Compound & Symmetry & System & measured & Method & Remark & Result \\
\hline
rhombohedral zinc oxide & R3m, No. 160 & (11$\bar{2}$0) facet, film thickness 8.1 Å & bulk ZnO (P63mc): band gap = 3.35 eV (300 K) & HISS & - & calculated E$_{g}$^dir 3.758 eV \\
triclinic W$_{2}$RuSe$_{4}$ & P$\bar{1}$, No. 2 & (1 0 0) facet, film thickness 13.1 Å & - & vdW-DF2 & - & calculated E$_{g}$^dir 0.648 eV \\
niobium trisulfide-I & P$\bar{1}$, No. 2 & - & NbS3 (type II, P21/m): band gap = 0.38 eV (Peierls (CDW) gap 2Δ, below the Peierls transition, resistivity) & HSE06+D3 & - & calculated E$_{g}$^dir 1.476 eV \\
cubic PbTe$_{2}$ & Pa$\bar{3}$, No. 205 & (0 0 1) facet, film thickness 7.6 Å & - & HSE06 & - & calculated E$_{g}$^dir 1.418 eV \\
rhombohedral SbSeCl & R$\bar{3}$m, No. 166 & two-dimensional structure, thickness 1 layer & - & HSE06+D3 & - & calculated E$_{g}$^dir 2.331 eV; hole effective mass (harmonic mean over directions) 0.899 m_0 \\
tetragonal AgCuAl$_{2}$Se$_{4}$ & I$\bar{4}$2m, No. 121 & - & - & HSE06 & - & calculated E$_{g}$^dir 1.761 eV \\
orthorhombic MgCdS$_{2}$ & Pmmn, No. 59 & (0 1 0) facet, film thickness 10.6 Å & - & WC & - & calculated E$_{g}$^dir 1.456 eV \\
Ca3InN3 & Cmcm & (001) surface, 5.0 Å film & - & HSE06 & - & calculated E$_{g}$^dir 1.313 eV \\
orthorhombic CsNa$_{2}$H$_{3}$ & Immm, No. 71 & (0 1 0) facet, film thickness 9.5 Å & - & TPSS & - & calculated E$_{g}$^dir 3.393 eV \\
tetragonal BaCa$_{3}$Se$_{4}$ & P4/mmm, No. 123 & (1 1 0) facet, film thickness 15.3 Å & - & PBEsol & - & calculated E$_{g}$^dir 1.805 eV \\
monoclinic ScGaN$_{2}$ & C2/m, No. 12 & (0 1 0) facet, film thickness 6.2 Å & - & HSE12s & doubtful: the cells may differ in a second way, such as a distortion that only some of them made, so their differences needn't come from the stated change & calculated E$_{g}$^dir 1.862 eV \\
K2CaBr4 & - & (100) film, about 12 Å thick (on the ordered crystal's own axes), with Cl for the outermost Br & - & rev-vdW-DF2 & - & calculated E$_{g}$^dir 4.134 eV \\